Calculated properties

| formula | symmetry | case | functional | remark | result |
|---|---|---|---|---|---|
| N(Si)2 dangling-bond defect near the Si(001)/Si<sub>3</sub>N<sub>4</sub> interface | - | 4.4 Å into the amorphous Si3N4 from interface 1, total charge 0, reaction: N• + H2 → N-H + H | hybrid DFT (HSE06) | one path at one site in one model; the products have a lower arrangement; not checked against measurements | energy of the transition state relative to the final state 0.52 eV |
| gas-phase reaction BHEt2 → BHEt + Et | - | - | PBE0-D3(BJ) | - | B-C bond distance to the departing ligand in the reactant complex 1.561 Å; total Wiberg-Mayer bond order to the leaving ligand 1.05; relaxed force constant of the bond that breaks 375 N/m; atoms-in-molecules (AIM) charge on the leaving ligand in the reactant -0.66 e; electronic bond dissociation energy without fragment relaxation 476 kJ mol⁻¹ |
| GaN | P63mc | wurtzite structure, under a constant hydrostatic tension of 2 GPa, in tension along [2-1-10], other stresses relaxed, stress and strain counted from the hydrostatic state | DFT (r2SCAN) | - | true axial stress σ<sub>t</sub> under 15% tensile strain 31.6 GPa; true axial stress σ<sub>t</sub> under 17.5% tensile strain 34.3 GPa; true axial stress σ<sub>t</sub> under 20% tensile strain 36.2 GPa; true axial stress σ<sub>t</sub> under 22.5% tensile strain 37.6 GPa; true axial stress σ<sub>t</sub> under 25% tensile strain 38.3 GPa; true axial stress σ<sub>t</sub> under 27.5% tensile strain 38.3 GPa |
| amorphous InGaZnO4 of low density (5.24 g/cm³) | - | In atom (bonded to 5 O at 2.06 to 2.20 Å), defect-free, quenched sample 4 | HSE06 on r²SCAN geometries | such values missed their lab check, which had only other elements; a learned potential made the glass; the sign means little, as η is near 1 | ¹¹⁵In quadrupolar coupling constant C_Q 154 MHz |
| amorphous oxide with a metal composition of In:Ga:Zn = 1:1:2 | - | Ga atom (bonded to 4 O at 1.81 to 1.85 Å), pristine structure from quench run 4 | r²SCAN with semicore states | such values missed their lab check; a learned potential made the glass | C_Q(⁷¹Ga) -15.1 MHz |
| adsorbed I atom on RhAl(110) with mixed Al–Rh termination | - | - | optB88-vdW//rev-vdW-DF2 | the same calculation in rev-vdW-DF2 missed its lab check on binding energies | harmonic Gibbs free energy of adsorption at 10 Pa and 200 °C -2.07 eV; harmonic Gibbs free energy of adsorption at 10 Pa and 300 °C -1.87 eV; harmonic Gibbs free energy of adsorption at 10 Pa and 400 °C -1.67 eV |
| Σ37 (743)[-111] symmetric tilt grain boundary in bcc W | - | - | DFT (r2SCAN) | not checked against measurements | work of separation of the perfect crystal along the grain boundary planes 7.60 J/m² |
| Hf<sub>0.5</sub>Zr<sub>0.5</sub>O<sub>2</sub>:Al (12.5 cat%) in the monoclinic P21/c phase with compensating V_O on 3.12% of sites | - | film constrained in plane to the (111) net of the polar phase, biaxially strained by +2%, own lowest-energy orientation, alloy modeled by one Hf<sub>14</sub>Zr<sub>14</sub>Al<sub>4</sub>O<sub>62</sub> SQS | r²SCAN+rVV10 | - | average transverse effective charge Z*<sub>T</sub> of Al 3.38 e; average transverse effective charge Z*<sub>T</sub> of Hf 5.09 e; average transverse effective charge Z*<sub>T</sub> of Zr 5.15 e; average transverse effective charge Z*<sub>T</sub> of O -2.53 e |
| beta-silicon nitride | P6<sub>3</sub>/m | Zn at the Si position (Zn<sub>Si</sub>), total spin moment of 1 μB in the -1 charge state and 0 μB in the -2 charge state | DD-r²SCAN | such values missed their lab check | vertical emission energy for radiative electron capture at charge state -1 3.90 eV; vertical excitation energy from the defect level to the CBM, initial charge state -2 5.72 eV; vertical emission energy for radiative hole capture at charge state -2 1.23 eV; optical ionization energy (vertical) for hole detrapping from charge -1 3.05 eV |
| (110) slab in vacuum with 10 cation layers cleaved from bulk rock-salt MgO (space group Fm-3m) | - | 2×2 slab, coverage of 3 H<sub>2</sub>O per 50 Å² on each face | one-shot HSE06 on r²SCAN+rVV10 orbitals and geometries | the same calculation in r2SCAN+rVV10 missed its lab check | E<sub>surf</sub> (mean of both faces, relative to the crystal and free H2O at 0 K) 0.3 J/m²; adsorption energy per H<sub>2</sub>O relative to the bare film (negative if favorable) -2.201 eV |
| Mo at the [1-100](11-22) STGB in hcp Ru (tilt axis [1-100], boundary plane (11-22)) | - | solute coverage of one atom per 0.95 nm² | DFT (PBEsol) | only its sign in r2SCAN was checked against measurements | Rice-Wang change in work of separation per solute atom, solute at its most stable site on either fracture surface (negative if embrittling) -0.11 eV |
| gas-phase reaction Co(CF3)(CO)4 → Co(CF3)(CO)3 + CO | - | - | ωB97M-V//PBE0-D3(BJ) | this method missed its lab check; a ground state's spin is unsure | bond-breaking enthalpy at 298 K 117.6 kJ mol⁻¹; G(products) − G(reactants) at 298 K and 1 bar 65 kJ mol⁻¹; G(products) − G(reactants) at 500 K and 1 bar 29 kJ mol⁻¹; G(products) − G(reactants) at 700 K and 1 bar -7 kJ mol⁻¹ |
| a-SiO<sub>2</sub> (4.1 OH/nm²) | - | reaction O-[C6H12BO2]* + MoO2Cl2 → O-MoOCl2(O[C6H12BO2])* at a full inhibitor layer of pinacolborane (bound by HBpin + H* → BC6H12O2* + H2; 2.8 per nm²), less one molecule per cell,, surface cell area 1.45 nm², p = 10 Pa | transition-state theory on optB88-vdW//r²SCAN+rVV10 | not checked against measurements; one patch of a glass that a learned potential made; the slab has a lower form; with estimated vibrations | log10 of the surface reaction rate constant relative to the adsorbed state, k in s⁻¹, T = 400 °C 0.4 |
| gas-phase protolysis WH2Cp2 + HCOOH → WH2(HCOO)Cp + CpH | - | - | ωB97X-D3(BJ) | - | length of the reacting W–C bond in the first reactant 2.22 Å; BO_Mayer(W–C) of the reacting bond in reactant 1 2.46; W Hirshfeld charge (first reactant) 0.17 e; separation between the H and O atoms of the second reactant's reacting bond 0.97 Å; Mayer bond order of the second reactant's reacting hydrogen–oxygen bond 0.95 |
| gaseous AlMe3 | - | - | PBE0-D3(BJ) | - | dipole moment of the molecule, μ 0.01 D; E<sub>HOMO</sub> -7.54 eV; calculated HOMO/LUMO gap, ΔE<sub>H</sub>-L 7.11 eV; zero point energy 277.2 kJ mol⁻¹; molar entropy under standard conditions of pressure, 298 K 356 J/(mol K); strongest infrared absorption peak, harmonic wavenumber 755 cm-1 |
| the aqueous cleavage of the Si-O bond of Si(OSiH3)2F-OSiH3 (a cluster model of SiO2) by HF with HCl | - | 3 further explicit waters, etchant at 1 mol/L, its parts already together, associative path | PBE0-D3(BJ)/SMD//B3LYP-D4 | this method missed its lab check; in ωB97M-V/SMD it lies below a neighboring minimum, so is no barrier from that side | free energy at 25 °C of the third activated complex (cleavage of the Si-O bond) with the separated reactants taken as zero 53.6 kJ mol⁻¹ |
| cubic diamond (carbon) | - | substitutional Ru dopant (Ru<sub>C</sub>), total spin moment of 0 μB in the 0 charge state and 1 μB in the -1 charge state | DD-r²SCAN | such values missed their lab check | vertical emission energy for radiative electron capture at charge state 0 0.23 eV; vertical excitation energy from the defect level to the CBM, initial charge state -1 0.88 eV; vertical emission energy for radiative hole capture at charge state -1 4.71 eV; optical ionization energy (vertical) for hole detrapping from charge 0 5.35 eV |
| slab model of the tetragonal HfO<sub>2</sub> (101) surface (P42/nmc, free-standing, 6 cation layers) | - | indices referred to a 3.6 × 3.6 × 5.2 Å cell, clean surfaces, 2 La substituting for Hf and 1 O vacancy per 45 Å² surface cell, dopants in the second cation layer from the surface | r²SCAN+rVV10 | this method missed its lab check; the doped film is only metastable; includes the doped film's leaving its phase with the dopants in the middle | segregation energy, E(La at site) − E(La at slab centre) 0.183 eV per La |
| ZrO<sub>2</sub>:Tb (6.25 cat%) in the monoclinic P21/c phase with compensating V_O on 1.56% of sites | - | no applied stress, one SQS realization with cell contents Zr<sub>30</sub>Tb<sub>2</sub>O<sub>63</sub> | DFT (r2SCAN) | not checked against measurements | pseudocubic short-axis length 5.191 Å; intermediate pseudocubic lattice constant 5.232 Å; largest pseudocubic lattice parameter 5.359 Å |
| neutral He atom interacting with a neutral V atom in vacuum | - | pair energy minus the sum of the isolated-atom energies, lowest state found | scalar-relativistic r²SCAN | not checked against measurements | interaction potential at an internuclear distance of 0.25 Å 730.6 eV; interaction potential at an internuclear distance of 0.3 Å 489.9 eV; interaction potential at an internuclear distance of 0.35 Å 337.3 eV; interaction potential at an internuclear distance of 0.4 Å 238.4 eV |
| gas-phase dissociative ionization e⁻ + SiF3(NHtBu) → SiF2(NHtBu)⁺ + F + 2 e⁻ | - | - | r²SCAN-D4//ωB97X-D3(BJ) | not checked against measurements | reaction threshold energy from thermochemistry at 0 K 13.97 eV |
| diamond cubic Si | Fd-3m | interstitial Ru, charge -1, spin 1/2, about D2d symmetry, nucleus: Si with 4 Si at 2.35 to 2.36 Å, 4.51 Å from the atom with the most spin, mean of 8 alike | hybrid DFT (HSE06) | the isotropic part lacks core polarization | isotropic part of the ²⁹Si hyperfine tensor -17.6 MHz; anisotropic ²⁹Si hyperfine constant b (A∥ = a + 2b) -1.42 MHz |
| ZrO2 | P42/nmc | Ni on Zr's site | DFT (r2SCAN) | - | d<sub>min</sub>(Ni–O), q = +6 1.82 Å; Ni dopant offset from the lattice site at q = +6 0.53 Å; d<sub>min</sub>(Ni–O), q = +5 1.82 Å; Ni dopant offset from the lattice site at q = +5 0.50 Å; d<sub>min</sub>(Ni–O), q = +4 1.81 Å; Ni dopant offset from the lattice site at q = +4 0.43 Å |
| gas-phase dissociative electron attachment e⁻ + MoCp → Mo + Cp⁻ | - | - | CCSD(T)//ωB97X-D3(BJ) | not checked against measurements | reaction threshold energy from thermochemistry at 0 K 0.54 eV |